Q: What does a mean-field microkinetic model on r²SCAN+rVV10//rev-vdW-DF2 (worse than guessing on published processes) give for thermal ALD of Mo on Mo(110) from Mo((CH3)3CN)2Cl2, then NH3, then H2 (doses: 10 Pa for 2 s then 100 Pa for 10 s then 100 Pa for 10 s, with 5 s purges) (remark: this model missed its lab check; the model has no sink for the precursor's carbon, so any that stays limits growth; no growth of Mo, with solid C favoured; that may be false, as this functional puts deposition too far uphill)?
A: The net Mo deposition per ALD cycle at 100 °C is 0.00 atoms/nm².